Calculated properties

SrBi2O6 (P-31m), at 7.5 GPa by DFT (PBEsol) → hole effective mass (harmonic mean over directions) 3.104 m₀